Simulation summary

At the DFT-HSE06 level, In on Hf's site next to Lu on Hf's site in monoclinic HfO2 in P21/c shows a net spin moment at charge -2 of 0 Bohr magnetons.